## Zn15In (P-6m2), Au substituting for Zn (site 3 of 5), 1 in 45
DFT-PBEsol results
D(E) averaged from about 0.4 eV below to about 0.4 eV above E_F: 0.218 states/eV per atom

## CuZrHfSi4 (#63)
DFT (r2SCAN) results
D(E) averaged from about 0.4 eV below to about 0.4 eV above E_F: 0.252 states/eV per atom

## Nb13Ti3 (#38)
hybrid DFT (HSE06) results
remark: doubtful: the cell's symmetry or starting geometry may have kept it from a lower structure
D(E) averaged from about 0.4 eV below to about 0.4 eV above E_F: 1.156 states/eV per atom

## AgAu2Pd5 (#55), Cd substitutional on Ag (Cd_Ag), substitution level 1/4
DFT-PBEsol results
D(E) averaged from about 0.4 eV below to about 0.4 eV above E_F: 1.060 states/eV per atom

## Al2Mg6Ba (#123)
DFT-PBEsol results
D(E) averaged from about 0.4 eV below to about 0.4 eV above E_F: 0.447 states/eV per atom

## PdVTa4 (#38)
DFT-PBEsol results
D(E) averaged from about 0.4 eV below to about 0.4 eV above E_F: 0.940 states/eV per atom
mixing enthalpy with respect to Cmmm V5Pd and Cmmm Ta5Pd: 15.12 meV atom⁻¹

## PtCo3Fe2 (#164), neutral Co vacancy defect (Vac_Co) (14-fold site), 36-atom supercell
DFT (r2SCAN) results
D(E) averaged from about 0.4 eV below to about 0.4 eV above E_F: 0.691 states/eV per atom
spin polarisation near the Fermi level: -61.54 %
total magnetic moment per cell: 70.36 Bohr magnetons
largest local spin magnetic moment μ_spin: 3.132 Bohr magnetons

## NbRhPtZn (I-4m2)
MS1 results
D(E) averaged from about 0.4 eV below to about 0.4 eV above E_F: 0.413 states/eV per atom